We ran PET-OMat-S (machine-learned potential) on V6WSn [Pm-3] and found that its longitudinal wave speed cL in a polycrystal is 5.496 km s⁻¹, its transverse elastic wave velocity in the polycrystal is 2.640 km s⁻¹ and its Debye temperature from elastic constants is 360.4 K.
We ran DFT-PBEsol on ZnSiSbAs [I212121] and found that its longitudinal wave speed cL in a polycrystal is 4.754 km s⁻¹, its transverse elastic wave velocity in the polycrystal is 2.708 km s⁻¹ and its Debye temperature from elastic constants is 310.3 K.